We ran r2SCAN + Landauer transport on the fcc Ir Σ5(001) twist GB with Co solute (substituted for Ir, areal solute concentration 1.35 atoms/nm²) (remark: this method missed its lab check on pure metals' clean boundaries; what a magnetic solute adds depends strongly on the functional; the functionals differ on the solute's moment; may not be converged) and found that its specific resistance of one spin channel alone (spin up) is 1.34 fΩ m² and its specific resistance of one spin channel alone (spin down) is 1.24 fΩ m².
When Co substituted on the Sc site at the Al3Sc (L1₂) Σ11 (113)[1-10] symmetric tilt boundary (segregant areal density 1.81 nm^-2) is calculated with LDA + Landauer transport (remark: the same calculation in r2SCAN missed its lab check on pure metals' clean boundaries; the functionals differ widely on the added resistance; what a magnetic solute adds depends strongly on the functional; the functionals differ on the solute's moment; may not be converged; its magnetic state is unsure), the specific resistance of one spin channel alone (spin up) is 3.66 fΩ m² and the specific resistance of one spin channel alone (spin down) is 3.66 fΩ m².
When Co replacing Si at a (011) twin boundary in NiSi (MnP-type) (segregant areal density 1.51 nm^-2) is calculated with PBEsol + Landauer transport (remark: the same calculation in r2SCAN missed its lab check on pure metals' clean boundaries; the solute hardly binds there; the solute's site lies off the boundary plane; what a magnetic solute adds depends strongly on the functional; may not be converged), the specific resistance of one spin channel alone (spin up) is 4.73 fΩ m² and the specific resistance of one spin channel alone (spin down) is 4.39 fΩ m².
When Ni at the Σ7 (321)[-111] symmetric tilt grain boundary in fcc Rh (substituting for Rh, 1.23 solute atoms per nm²) is calculated with r2SCAN + Landauer transport (remark: this method missed its lab check on pure metals' clean boundaries; what a magnetic solute adds depends strongly on the functional; the functionals differ on the solute's moment; may not be converged), the specific resistance of one spin channel alone (spin up) is 0.972 fΩ m² and the specific resistance of one spin channel alone (spin down) is 1.00 fΩ m².
We ran r2SCAN + Landauer transport on NiAl (CsCl-type) Σ7(321)[-111] STGB with Co substituted for Al (segregant areal density 3.26 nm^-2) (remark: this method missed its lab check on pure metals' clean boundaries; the functionals differ widely on the added resistance; what a magnetic solute adds depends strongly on the functional; may not be converged) and found that its specific resistance of one spin channel alone (spin up) is 1.42 fΩ m² and its specific resistance of one spin channel alone (spin down) is 1.79 fΩ m².
When a CsCl-type RuAl bicrystal with Mn-for-Ru substitution at its Σ5 (210)[001] symmetric tilt boundary (segregant areal density 0.84 nm^-2) is calculated with PBEsol + Landauer transport (remark: the same calculation in r2SCAN missed its lab check on pure metals' clean boundaries; what a magnetic solute adds depends strongly on the functional; may not be converged), the specific resistance of one spin channel alone (spin up) is 3.69 fΩ m² and the specific resistance of one spin channel alone (spin down) is 3.74 fΩ m².
We ran PBEsol + Landauer transport on Co at the (21-31) twin boundary in hcp Ru (substituting for Ru, 3.21 solute atoms per nm²) (remark: the same calculation in r2SCAN missed its lab check on pure metals' clean boundaries; what a magnetic solute adds depends strongly on the functional; the functionals differ on the solute's moment; may not be converged; its magnetic state is unsure) and found that its specific resistance of one spin channel alone (spin up) is 1.53 fΩ m² and its specific resistance of one spin channel alone (spin down) is 1.53 fΩ m².
When the Mn impurity in a Σ13 [001](510) symmetric tilt boundary of BCC Mo (substituted for Mo, areal solute concentration 1.32 atoms/nm²) is calculated with LDA + Landauer transport (remark: the same calculation in r2SCAN missed its lab check on pure metals' clean boundaries; the functionals differ widely on the added resistance; what a magnetic solute adds depends strongly on the functional; the functionals differ on the solute's moment; may not be converged; its magnetic state is unsure), the specific resistance of one spin channel alone (spin up) is 1.11 fΩ m² and the specific resistance of one spin channel alone (spin down) is 1.11 fΩ m².
When Co at the Σ9 (111)/(-1-15)[1-10] asymmetric tilt grain boundary in fcc Cu (substituted for Cu, areal solute concentration 1.0 atoms/nm²) is calculated with LDA + Landauer transport (remark: the same calculation in r2SCAN missed its lab check on pure metals' clean boundaries; a lower structure may exist; the solute hardly binds there; the solute's site lies off the boundary plane; what a magnetic solute adds depends strongly on the functional; may not be converged), the specific resistance of one spin channel alone (spin up) is 0.318 fΩ m² and the specific resistance of one spin channel alone (spin down) is 0.627 fΩ m².
We ran r2SCAN + Landauer transport on the (21-31) TB in hcp-Ti (remark: this method missed its lab check; may depend on the cell's size) and found that its specific resistance of one spin channel alone (spin up) is 6.63 fΩ m² and its specific resistance of one spin channel alone (spin down) is 6.96 fΩ m².